Computed values

formula & space group & theory & result \\
\hline
Pt-Au-In compound PtAuIn4 & P4/mmm & r²SCAN & mean Bader basin volume V_Bader of Pt 25.8 Å3; mean Bader basin volume V_Bader of Au 26.5 Å3; mean Bader basin volume V_Bader of In 20.9 Å3 \\
SmAg(C2O4)(SO4)·2H2O & P21/c & r²SCAN+rVV10 & valence-band separation Ev1 − Ev2 0.00 eV \\
La-In-Sn compound La9InSn2 & P4/mmm & r²SCAN & bulk modulus B0 39 GPa \\
Pu(IO3)4 & P42/n & r²SCAN+rVV10 & E_form -0.91 eV per atom \\